{"formula": "alpha-silicon nitride", "case": "Ta_i", "xc": "r2SCAN with HSE06 band edges", "remark": "a lower state may be missing; spin-orbit coupling matters here, and is left out; less sure for a partly filled d or f shell; the carriers may be the host's own; a charge may not be stable; the host's gap may be too narrow", "charge-state transition level (3-/2-) referenced to the VBM [eV]": 5.65, "charge-state transition level (3-/2-) under the CBM [eV]": 0.49}
{"formula": "tetragonal (P42/nmc) Hf0.5Zr0.5O2 with Si on 6.25% of the cation sites", "case": "clamped to the polar phase's (001) plane at +2% biaxial strain, in its own lowest orientation, one quasi-random Hf15Zr15Si2O64 cell", "xc": "r2SCAN+rVV10", "remark": "the tetragonal cell is distorted, and is tetragonal only on average", "average QTAIM atomic charge of Si [e]": 3.31, "average QTAIM atomic charge of Hf [e]": 2.73, "average QTAIM atomic charge of Zr [e]": 2.69, "average QTAIM atomic charge of O [e]": -1.37}
{"formula": "[Si(C6H5O2)2(OH)2] in aqueous solution", "case": "tetrahedral, singlet, ligand bound by 2 phenolic O, protonated at phenolic O ×2; ligand, in any protonation state: catecholate", "xc": "ωB97M-V/SMD//B3LYP-D4 with no outer waters", "E(HOMO) [eV]": -8.344, "lowest unoccupied MO energy (orbital may be spatially diffuse) [eV]": 0.720, "continuum solvation energy [kJ mol⁻¹]": -73.9, "μ [D]": 3.18}
{"formula": "Ti2AlN MAX phase", "case": "r2SCAN-relaxed structure", "xc": "HSE06 hybrid DFT", "ballistic-limit conductance per cross-sectional area, current crossing the (0001) plane [×10¹⁵ S/m²]": 0.472, "ballistic-limit conductance per cross-sectional area, current crossing the (10-10) plane [×10¹⁵ S/m²]": 0.508, "ballistic-limit conductance per cross-sectional area, current crossing the (11-20) plane [×10¹⁵ S/m²]": 0.509, "ballistic-limit conductance per cross-sectional area, current crossing the (10-11) plane [×10¹⁵ S/m²]": 0.521}
{"formula": "free-standing puckered SnS ML with Ge at one Sn site", "xc": "dielectric-dependent range-separated hybrid r2SCAN", "remark": "the defect holds the carrier little better than the perfect sheet does; one charge is never the lowest in HSE06 (negative U); such values missed their lab check", "charge-state transition level (0/+) referenced to the VBM [eV]": 0.30, "charge-state transition level (0/+) under the CBM [eV]": 2.78, "CTL (+1/0) w.r.t. vacuum [eV]": -5.37}
{"formula": "aqueous cleavage of the Si-N bond of Si(OH)-NH at a corner of the cage Si4(NH)6, whose other corners bear H (a cluster model of silicon nitride) by acid hydrolysis with H3O⁺", "case": "3 additional explicit water molecules, 1 M etchant, associative mechanism", "xc": "r2SCAN-D4/SMD//B3LYP-D4", "remark": "this method missed its lab check; ωB97M-V's Si-N barriers are far below those from measured etch rates", "activation free energy at 25 °C (largest rise from the reactants or any earlier minimum) [kJ mol⁻¹]": 22.0, "common logarithm of the transition-state theory (TST) rate per bond per second in 1 molar etchant at 25 °C": 8.9}
{"formula": "amorphous InGaZnO4 (cooled at 270 K/ps)", "case": "24 Ga atoms, defect-free, quenched sample 4", "xc": "r2SCAN meta-GGA", "remark": "not checked against measurements; a learned potential made the glass", "atom-to-atom spread (1σ) of the initial-state Ga 1s shift [eV]": 0.20, "minimum initial-state ΔBE(Ga 1s) referenced to the average BE [eV]": -0.32, "maximum ΔEB(Ga 1s) (initial-state, relative to the atoms' mean) [eV]": 0.59}
{"formula": "AlMe2Cl adsorbed on AlN(0001), with OH on three in four of the top Al atoms and H2O on the rest", "case": "intact molecule, surface coverage 1.00 nm^-2", "xc": "r2SCAN+rVV10", "remark": "the slab has an unscreened polarization field; the surface is metastable, as it has a lower form", "shortest adsorbate–surface Al–O distance [Å]": 1.87, "shortest hydrogen bond donated by surface O-H groups, H···Cl distance [Å]": 2.07, "largest adsorption-induced change in Al-Cl bond length [Å]": 0.125, "largest adsorption-induced change in Al-C bond length [Å]": 0.026}
{"formula": "bixbyite dysprosia", "case": "As_Dy, substitutional site 8a, coordination number 6 with O ligands, mean bond length at the site 2.28 Å", "xc": "DD-RSH-CAM", "remark": "the host's gap may be too wide; 4f levels left out", "charge-state transition level (0/2+) referenced to the VBM [eV]": 3.75, "charge-state transition level (0/2+) under the CBM [eV]": 2.99, "charge-state transition level (2-/0) referenced to the VBM [eV]": 5.56, "charge-state transition level (2-/0) under the CBM [eV]": 1.18}
{"formula": "gaseous CH3CH2PO2OH", "xc": "ωB97M-V//ωB97X-D3(BJ)", "remark": "not checked against measurements", "electron affinity E(optimized neutral) − E(optimized anion) [eV]": 3.99}
{"formula": "Cr(CO)6 adsorbed on fluorinated monoclinic HfO2(-111), with 18.3 F per nm²", "case": "coverage 0.76 per nm², intact", "xc": "ωB97M-V//r2SCAN+rVV10", "remark": "not checked against measurements; the surface is metastable, as it has a lower form; a bond of the surface opens", "adsorption energy E_ads (negative = exothermic) [eV]": -0.69}
{"formula": "Pbcn HfO2 doped with Ta on 12.5% of cation sites, charge-compensated by vacancies on 3.12% of cation sites", "case": "zero stress, one Hf27Ta4O64 special quasirandom structure (SQS)", "xc": "r2SCAN meta-GGA", "remark": "not checked against measurements", "relative energy with respect to the ferroelectric Pca2_1 phase [meV per formula unit]": -9.8}